Within r²SCAN, LaNiBN in P4/nmm (+1.5% biaxial strain in the (100) plane) is found to have a DOS within ~0.2 eV of EF of 0.437 states/eV per atom.

Within LDA, GeSb₂S₄ in R3̄m, No. 166 (-0.5% biaxial strain parallel to (0001)) is found to have a DOS within ~0.2 eV of EF of 0.371 states/eV per atom, a total energy per atom referenced to zero strain of 0.410 meV/atom and an average in-plane normal stress (+ tensile, − compressive) of -0.666 GPa.

Within AM05, SrPbO₃ in Pm3̄m, No. 221 (remark: doubtful) is found to have a DOS within ~0.2 eV of EF of 0.115 states/eV per atom.

Within GGA-PBE, Hf₃TiN₄ in Pmm2, No. 25 ([001] axis strained uniaxially by -2.25%) is found to have a DOS within ~0.2 eV of EF of 0.299 states/eV per atom, a total energy per atom referenced to zero strain of 8.450 meV/atom and a uniaxial stress (tension positive) of -10.65 GPa.

LaAgV₂O₆ in P4/mmm, No. 123 (at p = 4 GPa) was studied in GGA-PBE, where its DOS within ~0.2 eV of EF equals 0.267 states/eV per atom and its largest single-site spin moment (m_max) equals 0.740 μB.

Nb₂CIn MAX phase was studied in r²SCAN, where its DOS within ~0.2 eV of EF equals 0.428 states/eV per atom.

Within GGA-PBE, TiW in Pm3̄m, No. 221 ([111] axis strained uniaxially by -2.4%) is found to have a DOS within ~0.2 eV of EF of 1.673 states/eV per atom, a mean Fermi velocity ⟨vF⟩ of 4.412 10⁵ m/s, a total energy per atom referenced to zero strain of 4.487 meV/atom and a uniaxial stress (tension positive) of -3.164 GPa.

Within GGA-PBE, W₂N in P3̄m1, No. 164 is found to have a DOS within ~0.2 eV of EF of 0.647 states/eV per atom and a mean Fermi velocity ⟨vF⟩ of 4.645 10⁵ m/s.

Within GGA-PBE, L21 Rh₂CuSn is found to have a DOS within ~0.2 eV of EF of 0.401 states/eV per atom and a mean Fermi velocity ⟨vF⟩ of 5.081 10⁵ m/s.

purple plague (AuAl₂) in Fm3̄m, No. 225 (ε = +1.5% along [001], all other strain components zero) was studied in PBEsol+SOC, where its DOS within ~0.2 eV of EF equals 0.298 states/eV per atom and its mean Fermi velocity ⟨vF⟩ equals 10.31 10⁵ m/s.

TiNiSi₂ in P4/mmm, No. 123 was studied in GGA-PBEsol, where its DOS within ~0.2 eV of EF equals 0.478 states/eV per atom, its mean Fermi velocity ⟨vF⟩ equals 4.068 10⁵ m/s, its Voigt–Reuss–Hill shear modulus equals 51.72 GPa, its Young's modulus E in the Hill approximation equals 141.0 GPa, its elastic constant C11 equals 215.1 GPa and its elastic constant C12 equals 178.3 GPa.

CoPtPd₂Si₄ in Pm, No. 6 ([010] axis strained uniaxially by +1%) was studied in LDA, where its DOS within ~0.2 eV of EF equals 0.280 states/eV per atom.

WTi3Si4 in Pmm2 (-1.5% uniaxial strain along [001]) was studied in GGA-PBEsol (remark: doubtful: the average over energy may be far from the value at the Fermi level itself, and can even change the other way), where its DOS within ~0.2 eV of EF equals 0.490 states/eV per atom.

Within r²SCAN, Be₃MnCoZn₃ in P4̄m2, No. 115 ([110], [001] shear strain component = +4.5%) is found to have a DOS within ~0.2 eV of EF of 0.402 states/eV per atom, a spin polarization near EF of -18.90 % and a largest single-site spin moment (m_max) of 2.999 μB.

Fe₂Ni₅ in C2/m, No. 12 (+1.5% biaxial strain parallel to (001)) was studied in GGA-PBE, where its DOS within ~0.2 eV of EF equals 1.058 states/eV per atom, its spin polarization near EF equals -69.36 % and its largest single-site spin moment (m_max) equals 2.749 μB.

Within r²SCAN, Zr₃Tl in Pm3̄n, No. 223 is found to have a DOS within ~0.2 eV of EF of 0.911 states/eV per atom.

Within LDA, PtNi₃ in P2/m, No. 10 is found to have a DOS within ~0.2 eV of EF of 1.561 states/eV per atom, a mean Fermi velocity ⟨vF⟩ of 2.539 10⁵ m/s, a spin polarization near EF of -53.11 % and a largest single-site spin moment (m_max) of 0.681 μB.

Within rev-vdW-DF2, Mo in Im-3m (at 4.5 GPa) is found to have a DOS within ~0.2 eV of EF of 0.633 states/eV per atom and a mean Fermi velocity ⟨vF⟩ of 8.116 10⁵ m/s.

Within optB88-vdW, PtSiCSn in P3m1, No. 156 is found to have a DOS within ~0.2 eV of EF of 0.293 states/eV per atom.

Within GGA-PBEsol, NaCuVN₂ in P4̄m2, No. 115 is found to have a DOS within ~0.2 eV of EF of 0.381 states/eV per atom, a spin polarization near EF of 22.52 % and a largest single-site spin moment (m_max) of 0.751 μB.

Within GGA-PBEsol, TiSnTe in P3m1, No. 156 is found to have a DOS within ~0.2 eV of EF of 0.618 states/eV per atom and a mean Fermi velocity ⟨vF⟩ of 4.317 10⁵ m/s.

CrNbS₄ in P6̄m2, No. 187 (-0.5% biaxial strain parallel to (0001)) was studied in rVV10 (remark: doubtful), where its DOS within ~0.2 eV of EF equals 0.472 states/eV per atom, its total energy per atom referenced to zero strain equals 0.991 meV/atom and its average in-plane normal stress (+ tensile, − compressive) equals -1.357 GPa.

L12 NbZn₃ was studied in GGA-PBE, where its DOS within ~0.2 eV of EF equals 0.357 states/eV per atom, its mean Fermi velocity ⟨vF⟩ equals 5.382 10⁵ m/s, its Voigt–Reuss–Hill shear modulus equals 73.73 GPa, its Young's modulus E in the Hill approximation equals 185.4 GPa, its elastic constant C11 equals 199.1 GPa and its elastic constant C12 equals 91.34 GPa.

BiCrS₂Br₂ in Pmm2, No. 25 ([010] axis strained uniaxially by +3.6%) was studied in vdW-DF2, where its DOS within ~0.2 eV of EF equals 0.251 states/eV per atom, its spin polarization near EF equals 97.18 % and its largest single-site spin moment (m_max) equals 3.224 μB.

RuSi₂ in Fm3̄m, No. 225 was studied in SCAN, where its DOS within ~0.2 eV of EF equals 0.702 states/eV per atom and its mean Fermi velocity ⟨vF⟩ equals 5.962 10⁵ m/s.

Nb₂Ti₃N₅ in Immm, No. 71 was studied in GGA-PBEsol, where its DOS within ~0.2 eV of EF equals 0.433 states/eV per atom.

Within LDA, CdZn₅P₄ in P4̄2m, No. 111 (remark: doubtful) is found to have a DOS within ~0.2 eV of EF of 0.134 states/eV per atom.

Within GGA-PBEsol, W₂CoAg in Pmmm, No. 47 (at the lattice parameters of Ru₂CoAg) is found to have a DOS within ~0.2 eV of EF of 0.820 states/eV per atom, a mean Fermi velocity ⟨vF⟩ of 3.005 10⁵ m/s and a largest single-site spin moment (m_max) of 0.000 μB.

Within LDA, a free-standing 2D crystal of ZrTiP₂Cl₂ (biaxial in-plane strain ε = +0.5%) (remark: doubtful) is found to have a DOS within ~0.2 eV of EF of 0.126 states/eV per atom.

Within LDA, Sn₄SiC₃ in Pmm2, No. 25 (at p = 2 GPa) is found to have a DOS within ~0.2 eV of EF of 0.338 states/eV per atom.

B2 MgY in Pm3̄m, No. 221 was studied in r²SCAN, where its DOS within ~0.2 eV of EF equals 1.109 states/eV per atom and its mean Fermi velocity ⟨vF⟩ equals 3.473 10⁵ m/s.

Sn in P63/mmc was studied in revTPSS, where its DOS within ~0.2 eV of EF equals 0.054 states/eV per atom.